With PET-OMAD-S (machine-learned potential), we obtain for PbSrTa2O6 in P4/mmm (-0.75% biaxial strain in the (110) plane) a volume per atom of 13 Å³ per atom.